Computed values

Q: What does revTPSS give for Ba6In4O10SeTe [I4/mmm] (remark: doubtful: it includes the strain energy of another functional's geometry)?
A: The energy of mixing from Ba3In2O5Se and Ba3In2O5Te in the P4/mmm structure is 3.015 meV/atom.